First-principles data

According to r2SCAN, Na6Ge2S7 in C2/c has a shear modulus of 13.1 GPa, a Young's modulus of 33.6 GPa, a Poisson ratio of 0.29, a density of 2.44 g/cm³, a hydrostatic bulk modulus of 26.1 GPa and a universal anisotropy index of 0.64. According to r2SCAN, Zn5RhY6 in Cmmm, No. 65 has a shear modulus of 37.0 GPa, a Young's modulus of 94.7 GPa, a Poisson ratio of 0.28, a density of 6.04 g/cm³, a hydrostatic bulk modulus of 71.9 GPa and a universal anisotropy index of 0.27. According to r2SCAN, ScY5Se6 in C2/m, No. 12 has a shear modulus of 37.0 GPa, a Young's modulus of 96.7 GPa, a Poisson ratio of 0.31, a density of 5.72 g/cm³, a hydrostatic bulk modulus of 84.3 GPa and a universal anisotropy index of 3.8. According to r2SCAN, Li2SeO4 in R-3, No. 148 has a shear modulus of 20.7 GPa, a Young's modulus of 54.7 GPa, a Poisson ratio of 0.32, a density of 2.99 g/cm³, a hydrostatic bulk modulus of 51.1 GPa and a universal anisotropy index of 0.45. According to r2SCAN, V4Au2CN in P-3m1 has a shear modulus of 88.1 GPa, a Young's modulus of 229 GPa, a Poisson ratio of 0.30, a density of 10.5 g/cm³, a hydrostatic bulk modulus of 193 GPa and a universal anisotropy index of 0.15. According to r2SCAN, GaCo3Sc2 in R-3m, No. 166 has a shear modulus of 60.6 GPa, a Young's modulus of 156 GPa, a Poisson ratio of 0.29, a density of 6.39 g/cm³, a hydrostatic bulk modulus of 123 GPa and a universal anisotropy index of 0.41. At the r2SCAN+rVV10 level, ScMgTlCl6 in P-31c, No. 163 shows a shear modulus of 9.0 GPa, a Young's modulus of 23.9 GPa, a Poisson ratio of 0.32, a density of 3.22 g/cm³, a hydrostatic bulk modulus of 19.1 GPa and a universal anisotropy index of 2.6. According to r2SCAN, ErMn2 in P63/mmc has a shear modulus of 44.7 GPa, a Young's modulus of 107 GPa, a Poisson ratio of 0.19, a density of 7.89 g/cm³, a hydrostatic bulk modulus of 57.5 GPa and a universal anisotropy index of 0.07. Experimentally, it has a density of 8.83 g/cm³ (MgZn2 type, X-ray density, X-ray powder diffraction). According to r2SCAN, Mg2La4Ca in R-3m, No. 166 has a shear modulus of 14.3 GPa, a Young's modulus of 36.7 GPa, a Poisson ratio of 0.28, a density of 4.40 g/cm³, a hydrostatic bulk modulus of 27.9 GPa and a universal anisotropy index of 1.9. At the r2SCAN level, Al3LaSi in I4mm, No. 107 shows a shear modulus of 33.0 GPa, a Young's modulus of 86.9 GPa, a Poisson ratio of 0.32, a density of 4.08 g/cm³, a hydrostatic bulk modulus of 79.4 GPa and a universal anisotropy index of 0.23. At the r2SCAN+rVV10 level, CdSnSb2 in I-42d shows a shear modulus of 20.1 GPa, a Young's modulus of 52.4 GPa, a Poisson ratio of 0.31, a density of 5.73 g/cm³, a hydrostatic bulk modulus of 44.9 GPa and a universal anisotropy index of 0.70. According to r2SCAN, Al2In2Ba3 in C2/m, No. 12 has a shear modulus of 17.6 GPa, a Young's modulus of 43.5 GPa, a Poisson ratio of 0.24, a density of 4.50 g/cm³, a hydrostatic bulk modulus of 27.3 GPa and a universal anisotropy index of 0.84. According to r2SCAN, ZnZr2Sc2 in I4/mmm, No. 139 has a shear modulus of 35.7 GPa, a Young's modulus of 92.9 GPa, a Poisson ratio of 0.30, a density of 5.19 g/cm³, a hydrostatic bulk modulus of 77.4 GPa and a universal anisotropy index of 1.0. According to r2SCAN, Mg7In3 in C2/m has a shear modulus of 22.0 GPa, a Young's modulus of 56.7 GPa, a Poisson ratio of 0.29, a density of 3.82 g/cm³, a hydrostatic bulk modulus of 45.1 GPa and a universal anisotropy index of 0.02. At the r2SCAN+U+rVV10 level, NaMo6Cl13 in P-1 shows a shear modulus of 10.3 GPa, a Young's modulus of 25.9 GPa, a Poisson ratio of 0.26, a density of 3.70 g/cm³, a hydrostatic bulk modulus of 17.2 GPa and a universal anisotropy index of 1.2. At the r2SCAN level, Ta6PtGa in Pm-3 shows a shear modulus of 100 GPa, a Young's modulus of 260 GPa, a Poisson ratio of 0.30, a density of 16.3 g/cm³, a hydrostatic bulk modulus of 218 GPa and a universal anisotropy index of 0.38.